Q: What does DFT (PBEsol) give for Ca5Pd2 (C2/c, no. 15) (crystal structure from r²SCAN, cell edges b, c, a in order of increasing length)?
A: The product ρλ of resistivity and mean free path (constant mean free path, from the conductivity's mean over directions) is 28.0 ×10⁻¹⁶ Ω m².

Q: What does HSE06//r²SCAN+rVV10 give for the removal of one surface atom as SiCl2(g) on initially clean Si(100)-p(2×2) with buckled dimers after adsorption of 3.4 HCl molecules per nm² (cell area 1.18 nm²) (remark: not checked against measurements; an upper bound)?
A: The removal energy (at the easiest site found, with any ligands taken from the surface) is 5.36 eV.

Q: What does ωB97X-D3(BJ) give for gaseous AlCl(NCO)⁻ (singlet, anion of: chloro(isocyanato)aluminium)?
A: The Hirshfeld charge on the Al atom is -0.05 e, the Hirshfeld charge on the Cl atom is -0.42 e and the Hirshfeld charge on the isocyanato ligand is -0.53 e.

Task: estimate the RPBE on rescaled r²SCAN geometries result for a free-standing (001) slab, 0.59 nm thick, of NbAs (niobium arsenide) (I41md, no. 109) (4 atomic layers thick, inequivalent surfaces, Nb termination on top).
Answer: largest atomic magnetic moment 1.11 μB, lowest atomic magnetic moment (negative if opposed to the largest) -0.03 μB and net sum of the atomic magnetic moments (per 4-atom cell) 1.15 μB

Task: estimate the PBE0-D3(BJ)//ωB97X-D3(BJ) result for the gas-phase EI fragmentation HOCO + e⁻ → [CO2]⁺ + H + 2e⁻ (parent molecule: hydroxyformyl radical) (remark: not checked against measurements).
Answer: thermochemical threshold energy at 0 K 13.62 eV

Q: What does transition-state theory on r²SCAN+rVV10 give for the reaction CF3C2H4SH → C3H4F3S* + H* (by C-H scission) on bare Mo(110) slab (1.12 nm² supercell, gas pressure 10 Pa) (remark: this method missed its lab check on sticking probabilities; with estimated vibrations)?
A: The log10 of the prefactor of the reaction from the adsorbed state in s⁻¹ (250 °C) is 12.5 and the log10 of the rate constant of the reaction from the adsorbed state in s⁻¹ (250 °C) is 7.7.

Task: estimate the r²SCAN-D4//ωB97X-D3(BJ) result for the gas-phase dissociative electron attachment e⁻ + SiCl2(NMe2) → SiCl2⁻ + NMe2 (remark: not checked against measurements).
Answer: thermochemical threshold energy at 0 K 0.99 eV

Q: What does CCSD(T)//ωB97X-D3(BJ) give for the gas-phase dissociative ionization e⁻ + SeMe(NHMe) → Se(NHMe) + CH3⁺ + 2 e⁻ (remark: not checked against measurements)?
A: The thermochemical threshold energy at 0 K is 12.10 eV.

Task: estimate the ωB97M-V/SMD//B3LYP-D4 result for the oxidation of the Si–H bond in SiHF2-H by HO2⁻ in water (multistep oxidation in 1 M etchant with 3 extra explicit solvent waters) (remark: this method missed its lab check; the change with temperature is unreliable; probably too high, as this functional overestimates saddles with a long O-O bond).
Answer: Gibbs energy barrier at 80 °C (largest rise from the reactants or any minimum reached first) 82.5 kJ/mol and log10 of the Eyring rate per bond in s⁻¹ (80 °C, 1 mol/L of etchant) 0.7

Task: estimate the HSE06 hybrid DFT result for interstitial Ru in zinc-blende CdS (F-43m) (remark: a lower state may be missing; a further charge may be stable; a charge may not be stable; this method missed its lab check).
Answer: highest stable charge 3 e

Task: estimate the ωB97M-V//ωB97X-D3(BJ) result for bond scission in a free MoO2Cl(OH) molecule to form MoO2Cl and OH (remark: not checked against measurements).
Answer: bond dissociation energy at 0 K 4.50 eV

Q: What does one-shot HSE06 on r²SCAN+rVV10 orbitals and geometries give for a free-standing (011) film of 7 cation layers cut from non-polar orthorhombic (Pbcn) ZrO2 (indexed on a 5.0 × 5.6 × 5.2 Å cell, bare) (remark: not checked against measurements; the Pbcn crystal isn't quite a minimum; the film left that phase as it relaxed, and what it became depends on the search; the k-mesh can miss a band edge)?
A: The ionisation energy (mean of both faces) is 7.50 eV, the electron affinity (mean of both faces) is 1.79 eV and the calculated band gap (counting any surface states) is 5.71 eV.